Calculated properties

XeF2 on clean GaAs(110), coverage 0.74 per nm², reacted: split into Xe (unbound), F (on Ga) and F (on As), 2 Xe-F bonds opened / r²SCAN+rVV10 / nonlocal correlation contribution to the adsorption energy (dispersion): -0.21 eV
WCl5 on the unhydroxylated, clean rutile SnO2(110) slab, molecular adsorption, coverage 0.78 nm⁻² / r²SCAN+rVV10 (remark: the gap nearly closes, so it's sensitive to the cell and method; at best metastable, as a reacted form is lower in r2SCAN+rVV10) / nonlocal correlation contribution to the adsorption energy (dispersion): -0.62 eV / ΔE_ZPE on adsorption: 0.04 eV / highest harmonic wavenumber of the adsorbate: 395 cm^-1